Calculated properties

PH$_3$ on Rh(211) / rev-vdW-DF2 / shortest P-Rh distance (adsorbate P, surface Rh): 2.23 Å / max. P-H bond length (adsorbate): 1.43 Å
PH$_3$ adsorbed on the Al/Rh termination of RhAl(110) / rev-vdW-DF2 / shortest P-Rh distance (adsorbate P, surface Rh): 2.27 Å / max. P-H bond length (adsorbate): 1.43 Å
PH2 adsorbed on Si-terminated MnP-type RhSi(011) (axes b < a < c) / rev-vdW-DF2 / shortest P-Rh distance (adsorbate P, surface Rh): 2.30 Å / max. P-H bond length (adsorbate): 1.43 Å